Calculated properties

SevenNet-l3i5 (machine-learned potential) predicts that SSeSn3Te (space group No. 156) has a K0 of 34 GPa.

SevenNet-0+D3(BJ) (machine-learned potential) gives KLiNa4Sb2 (space group No. 166) a K0 of 20 GPa.

PBE+D3 predicts that Al2SSe (space group No. 187) has a K0 of 35 GPa.

PBE gives LaO6Sb2Sc (space group No. 160) a K0 of 64 GPa.

PBEsol gives B2 RhY (space group No. 221) a K0 of 121 GPa.

vdW-DF predicts that BrNiS (space group No. 59) has a K0 of 27 GPa.

Measurements on CoF2 (P42/mnm) find a bulk modulus of 110.41 GPa (rutile, 298 K, adiabatic, Hill average from single-crystal elastic constants, ultrasonic pulse). PBEsol gives rutile-type CoF2 a K0 of 120 GPa.

MACE-MPA-0 (machine-learned potential) gives NbWCo6 (space group P-6m2) a K0 of 249 GPa.

MACE-MPA-0 (machine-learned potential) gives BiCa2PSr (space group No. 123) a K0 of 30 GPa.

PET-OMat-S+D3(BJ) (machine-learned potential) gives OsSe2 (space group Pnnm) (on the lattice of FeSe2) a K0 of 295 GPa.

PET-OMat-S (machine-learned potential) gives Ge3N8Zr3 (space group No. 166) a K0 of 178 GPa.

PET-OMAD-S (machine-learned potential) gives BaHf2O6Sr (space group No. 123) a K0 of 164 GPa.

MACE-MPA-0 (machine-learned potential) predicts that AgMo (space group No. 65) has a K0 of 183 GPa.

PET-OMat-S (machine-learned potential) predicts that CdCrSeTe (space group R3m) has a K0 of 41 GPa.

PBE+D3(BJ) gives MgO4Sn3 (space group No. 8) a K0 of 36 GPa.

SevenNet-0 (machine-learned potential) predicts that AlAs2Ga2Sb (space group No. 156) has a K0 of 53 GPa.